DFT results

## NbMo3Co3 (space group #187)
LDA results
density of states N(E) averaged over approximately EF ± 0.4 eV: 1.088 states/eV per atom

## ScHfRuNi (space group #216), Au substituting for Ru (AuRu), 1 of 8 replaced
r2SCAN+rVV10 results
density of states N(E) averaged over approximately EF ± 0.4 eV: 0.663 states/eV per atom

## Ti4MnSe8 (space group #119), neutral vacancy on the Se sublattice (VSe) (4-fold site), 26-atom host supercell, chemical potentials taken from the elemental phases
r²SCAN results
remark: doubtful
formation energy E_f: 2.0 eV

## Zn3SSe2 (space group #156), Br substituting for S (BrS) (site 2 of 2), 1 of 8 replaced
HSE06 results
calculated widest gap in the density of states around EF: 2.274 eV
calculated HOMO-LUMO energy gap ΔEHL: 0.000 eV

## In2Al3P2As3 (space group #5), (100) facet, film thickness 13.6 Å
PET-OMAD-S (machine-learned potential) results
surface energy: 1.0 J m⁻²

## MgSn3O4 (space group #12)
rVV10 results
me*: 0.67 m₀

## Fe2HfF8 (space group #121), (110) facet, film thickness 3.5 Å
SOGGA results
remark: doubtful: it includes the strain energy of another functional's geometry
surface energy: 0.6 J m⁻²

## FrK2Ag3Bi2 (space group R-3m)
r²SCAN results
me*: 0.24 m₀

## LiNi2P2 (space group #139), Al substituting for Li (AlLi), 1 of 5 replaced
PBEsol results
density of states N(E) averaged over approximately EF ± 0.4 eV: 0.468 states/eV per atom

## HfTiNi2Si2 (space group #31), neutral vacancy on the Ni sublattice (VNi) (12-fold site), 24-atom host supercell, chemical potentials taken from the elemental phases
PBEsol results
formation energy E_f: 2.5 eV

## cubic Mg2Ge, Ga substituting for Mg (GaMg), 1 of 32 replaced
MVS results
calculated widest gap in the density of states around EF: 0.707 eV
calculated HOMO-LUMO energy gap ΔEHL: 0.000 eV
experiment: undoped Mg2Ge (Fm-3m): band gap 0.55 eV (polycrystal, thermal gap, extrapolated to 0 K)

## Gd3InO6 (space group Cmc21), neutral Gd vacancy (site 1 of 2), 40-atom cell
r²SCAN results
M_tot per cell: 74 Bohr magnetons
maximum site-projected spin moment: 6.739 Bohr magnetons